Calculated properties

PET-OMat-S (machine-learned potential) gives a neutral Ga interstitial in In3GaN4 in Cm (32-atom cell, from the pure elements) a defect formation energy of 3.98 eV.

HSE predicts that a (11-20) slab of rhombohedral Al2Cu4Ni in R3m (5.3 Å thick layer) has a work function of 4.03 eV.

PBEsol+DMFT gives orthorhombic CoCaO2 in Cmmm a calculated band gap of 2.91 eV.

r²SCAN predicts that neutral Y on the Bi site (Y_Bi) in tetragonal BiYO2F2 in P-4m2 (24-atom supercell, elemental reference states) has a defect formation energy of -6.98 eV.

HSE predicts that a (11-20) slab of trigonal B3P2As in P3m1 (9.8 Å thick layer) has an ionization energy of 5.90 eV.

optPBE-vdW predicts that the (110) surface of UTi2O6 in C2/m (13.7 Å film) (remark: doubtful) has a calculated band gap of 0.00 eV.

HISS gives orthorhombic Ru4Co2Ge2Si in Amm2 a net moment of 0.76 μB/atom.

GGA-PBEsol gives Ag substituting for Cu in TiCu2Al in Fm-3m (1 in 16) a density of states within about 0.4 eV of the Fermi level of 0.459 states/eV per atom.

r²SCAN gives monoclinic La6GeTe3S2 in C2/m a lattice constant a of 7.571 Å, a lattice constant b of 13.11 Å, a lattice constant c of 7.854 Å, a density of 6.087 g/cm³, a mean distance to the nearest neighbour of 3.066 Å and a β of the conventional cell of 108.7 °.

PET-OMat-S (machine-learned potential) gives monoclinic Al2Pt8Rh in C2/m (remark: without LO-TO splitting) a top optical phonon of 304 cm-1.

r²SCAN predicts that tetragonal In2AgSbTe2 in I-4m2 has a bulk modulus of 42 GPa.

BEEF-vdW gives a (10-10) slab of hexagonal Sn2GaY6 in P-62m (7.1 Å thick layer) a density of states within about 0.2 eV of the Fermi level of 1.571 states/eV per atom.